DFT results

We ran DFT-PBEsol on Gd3ZrO (gadolinium zirconium oxide) in P-4m2, no. 115 (under uniaxial strain of -4.5% in the [001] direction) and found that its density of states N(E) averaged over approximately EF ± 0.4 eV is 1.044 states/eV per atom, its highest Γ-point phonon frequency of the simulation cell is 482.8 1/cm, its maximum spin magnetic moment on a single atom is 6.963 μB, its elastic strain energy is 13.05 meV/atom and its uniaxial stress (+ tensile, − compressive) is -4.539 GPa. When cubic titanium trialuminide is calculated with DFT (r2SCAN), the density of states N(E) averaged over approximately EF ± 0.4 eV is 0.527 states/eV per atom, the VRH shear modulus G is 79.61 GPa, the aggregate Young's modulus Y (VRH) is 194.4 GPa, the elastic stiffness coefficient c11 is 210.1 GPa, the elastic stiffness coefficient c12 is 69.36 GPa and the elastic stiffness coefficient c44 is 86.47 GPa. In experiments on TiAl3 (tI8, I4/mmm), the shear modulus is 93 GPa (polycrystal, average of single-crystal constants). In experiments on TiAl3 (I4/mmm), the Young's modulus is 220 GPa (nanoindentation). When Hf3ZrTi2N6 (hafnium zirconium titanium nitride) in P4/mmm, no. 123 is calculated with DFT (r2SCAN), the density of states N(E) averaged over approximately EF ± 0.4 eV is 0.373 states/eV per atom. We ran DFT (r2SCAN) on TaNbMo8 intermetallic in Cmmm, no. 65 and found that its density of states N(E) averaged over approximately EF ± 0.4 eV is 0.481 states/eV per atom, its highest Γ-point phonon frequency of the simulation cell is 270.3 1/cm and its enthalpy of mixing ΔH_mix from the I4/mmm end members TaMo4 and NbMo4 is 0.326 meV/atom. We ran DFT (r2SCAN) on Ti8Mo2NiPt intermetallic in I4/mmm, no. 139 (biaxially strained by -0.75% in the (100) plane) and found that its density of states N(E) averaged over approximately EF ± 0.4 eV is 1.248 states/eV per atom, its elastic strain energy is 1.174 meV/atom and its mean in-plane stress σ∥ (positive = tensile) is -1.486 GPa. We ran hybrid DFT (HSE06) on CaLaCoCu intermetallic in C2, no. 5 and found that its density of states N(E) averaged over approximately EF ± 0.4 eV is 0.558 states/eV per atom. We ran r2SCAN+SOC on Ba4Mg2PtAuSn4 in Imm2, no. 44 and found that its density of states N(E) averaged over approximately EF ± 0.4 eV is 0.664 states/eV per atom. When RuRhPt4Al6 intermetallic in I4/mmm, no. 139 is calculated with SCAN, the density of states N(E) averaged over approximately EF ± 0.4 eV is 0.291 states/eV per atom. When Se in I4/mmm is calculated with DFT (LDA), the density of states N(E) averaged over approximately EF ± 0.4 eV is 0.618 states/eV per atom. We ran HISS+SOC on Hf3ZrSe5Te3 in P3m1 and found that its density of states N(E) averaged over approximately EF ± 0.4 eV is 0.148 states/eV per atom. When WPtMo2S8 (tungsten platinum molybdenum sulfide) in P-6m2, no. 187 is calculated with BEEF-vdW, the density of states N(E) averaged over approximately EF ± 0.4 eV is 0.235 states/eV per atom. When NbRu2Mn intermetallic in Fm-3m, no. 225 is calculated with DFT-PBEsol (remark: doubtful: the average over energy may be far from the value at the Fermi level itself, and can even change the other way), the density of states N(E) averaged over approximately EF ± 0.4 eV is 0.707 states/eV per atom. We ran WC on MgYIn2O (magnesium yttrium indium oxide) in P4/mmm, no. 123 and found that its density of states N(E) averaged over approximately EF ± 0.4 eV is 0.462 states/eV per atom. When Zr2NbCo6Sn3 intermetallic in Immm, no. 71 is calculated with hybrid DFT (HSE06), the density of states N(E) averaged over approximately EF ± 0.4 eV is 0.139 states/eV per atom, the spin polarization ratio near the Fermi energy is 48.64 % and the maximum spin magnetic moment on a single atom is 1.528 μB. We ran PBEsol+SOC on L12 CrPd3 (under uniaxial strain of -1.5% in the [001] direction) and found that its density of states N(E) averaged over approximately EF ± 0.4 eV is 1.191 states/eV per atom, its maximum spin magnetic moment on a single atom is 3.059 μB and its largest magnitude of the atomic orbital moment μL is 0.017 μB. We ran hybrid DFT (HSE06) on SrCaRu2Ge2 in P4mm and found that its density of states N(E) averaged over approximately EF ± 0.4 eV is 0.238 states/eV per atom. We ran r2SCAN+rVV10+SOC on HfZr5Al3N3 (hafnium zirconium aluminum nitride) in Cm, no. 8 and found that its density of states N(E) averaged over approximately EF ± 0.4 eV is 0.374 states/eV per atom. We ran DFT (r2SCAN) on HfNbSi2O7 in C2, no. 5 (constrained to the HfVSi2O7 lattice) and found that its density of states N(E) averaged over approximately EF ± 0.4 eV is 0.355 states/eV per atom. When Ti2CuAg3 in P-6m2 is calculated with optB88-vdW, the density of states N(E) averaged over approximately EF ± 0.4 eV is 0.819 states/eV per atom and the enthalpy of mixing ΔH_mix from the P6/mmm end members TiCu2 and TiAg2 is 30.42 meV/atom. We ran DFT (r2SCAN) on HfTi3N2 (hafnium titanium nitride) in Imma, no. 74 and found that its density of states N(E) averaged over approximately EF ± 0.4 eV is 0.457 states/eV per atom. We ran DFT (r2SCAN) on Ca6Ni2PdIn3 intermetallic in Cmmm, no. 65 and found that its density of states N(E) averaged over approximately EF ± 0.4 eV is 0.578 states/eV per atom, its highest Γ-point phonon frequency of the simulation cell is 208.7 1/cm and its enthalpy of mixing ΔH_mix from the P4/mmm end members Ca2PdIn and Ca2NiIn is 2.630 meV/atom. We ran WC on hexagonal close-packed titanium and found that its density of states N(E) averaged over approximately EF ± 0.4 eV is 1.298 states/eV per atom. We ran r2SCAN+D3(BJ) on TiW3S5Te3 in P3m1 and found that its density of states N(E) averaged over approximately EF ± 0.4 eV is 0.243 states/eV per atom. When Zr2TeSe in Imma, no. 74 is calculated with DFT (LDA), the density of states N(E) averaged over approximately EF ± 0.4 eV is 0.573 states/eV per atom and the enthalpy of mixing ΔH_mix from the P4/nmm end members ZrTe and ZrSe is 32.98 meV/atom. We ran PBEsol+D3(BJ) on CdSiAsN in I212121, no. 24 and found that its density of states N(E) averaged over approximately EF ± 0.4 eV is 0.087 states/eV per atom. When TaTiMo10 intermetallic in C2/m, no. 12 is calculated with hybrid DFT (HSE06), the density of states N(E) averaged over approximately EF ± 0.4 eV is 0.379 states/eV per atom and the highest Γ-point phonon frequency of the simulation cell is 294.7 1/cm. We ran GAM on Co2Al2SiGe in Imma, no. 74 and found that its density of states N(E) averaged over approximately EF ± 0.4 eV is 0.510 states/eV per atom, its spin polarization ratio near the Fermi energy is 1.10 % and its maximum spin magnetic moment on a single atom is 0.103 μB. We ran TM on Y4HfZrN6 in C2/m (-2.4% biaxial strain in the (001) plane) and found that its density of states N(E) averaged over approximately EF ± 0.4 eV is 0.187 states/eV per atom. We ran DFT (r2SCAN) on Mg4ZnCd3Hg4 intermetallic in P-43m, no. 215 (constrained to the Mg4ZnCd3In4 lattice) and found that its density of states N(E) averaged over approximately EF ± 0.4 eV is 0.375 states/eV per atom. We ran DFT-PBEsol on Pd2Co5NiGe4 in Fmm2 and found that its density of states N(E) averaged over approximately EF ± 0.4 eV is 1.005 states/eV per atom, its spin polarization ratio near the Fermi energy is -59.66 %, its VRH shear modulus G is 39.66 GPa, its aggregate Young's modulus Y (VRH) is 111.0 GPa, its maximum spin magnetic moment on a single atom is 1.000 μB and its VRH Poisson's ratio is 0.400. When Ba4In3Ga3Si2 (barium indium gallium silicide) in Imm2, no. 44 is calculated with hybrid DFT (HSE06), the density of states N(E) averaged over approximately EF ± 0.4 eV is 0.401 states/eV per atom. We ran DFT-PBEsol on La2PSb in R-3m and found that its density of states N(E) averaged over approximately EF ± 0.4 eV is 0.252 states/eV per atom and its highest Γ-point phonon frequency of the simulation cell is 220.1 1/cm.